DFT results

r2SCAN meta-GGA predicts that S replacing Sc at the coincidence-site interface joining the (111) face of Al3Sc to the N-terminated (000-1) face of wurtzite AlN (substituting for Sc 1.3 Å from the interface plane, one solute atom per 1.16 nm², matched at 4:13 surface cells, rotated by 13.9°, AlN strained by 3.2% and 3.2%) (remark: not checked against measurements; an idealized interface, with no sites tried inside the AlN; the solute relaxes over 1 Å off that site) has a segregation energy from a substitutional site in bulk Al3Sc (negative if bound) of -2.43 eV.